When the (110) surface of KGaTe2 (space group I-42d) is calculated with band alignment in G0W0 (on r²SCAN's bands) (remark: about 0.5 eV less on a face of like energy), the G0W0 driving force for photocatalytic hydrogen evolution at pH 7 is 0.99 eV.